Computed values

Crystal, Space group, System, Method, Remark, Calculated band gap [eV], experimental value
Ga3TiSn2N2, P3m1, cell parameters taken from Sc3TiSn2N2, HSE06 hybrid DFT, -, 0.00, -
Cs5AuO2Se, P4/mmm, -, HSE06 hybrid DFT, -, 2.27, -
VFeAs2, Pmc21, magnetic configuration: parallel, DFT-LDA, -, 0.00, -
NaHg2InS4, Cm, -, HSE06 hybrid DFT, -, 1.36, -
hexagonal Gd2O3, P-3m1, +0.8% biaxial strain in the (11-20) plane, HSE06 hybrid DFT, "doubtful: the k-points may have missed a band edge, or a crossing of bands", 5.56, "unstrained Gd2O3 (bixbyite, Ia-3): band gap 5.3 eV"
Zn3SnHg2S6, P1, -1.2% uniaxial strain along [100], DD-r2SCANH, -, 1.57, -
ZnMoN2, P3m1, -, DFT (PBEsol), -, 0.00, -
TiCoPtAl, Pmma, "uniaxial ε_[010] = +1.5%, ε_⊥ = 0", DFT (PBEsol), -, 0.00, -
NaGaCl3Br, P1, -, r2SCAN meta-GGA, -, 4.63, -
AuCu2Li, I-4m2, +2.4% biaxial strain in the (110) plane, HSE06 hybrid DFT, -, 0.00, -
BaMgAu2As2, P-3m1, -, HSE12s, -, 0.00, -
ErTiSi, P4/nmm, +1.6% biaxial strain parallel to (110), r2SCAN meta-GGA, -, 0.00, -